Computed values

At the MACE-MPA-0 (machine-learned potential) level, Zr<sub>4</sub>AuCu (No. 97) shows a volume per atom of 20.5 Å3/atom. At the PBEsol level, La<sub>6</sub>As<sub>3</sub>PSe<sub>2</sub> (No. 5) shows a volume per atom of 27.8 Å3/atom. According to PET-MAD-S 1.6 (machine-learned potential), LiScTe<sub>2</sub> (No. 166) has a volume per atom of 26.0 Å3/atom. At the r2SCAN+D3(BJ)-ATM level, TiZn<sub>2</sub>Si (No. 123) shows a volume per atom of 13.8 Å3/atom.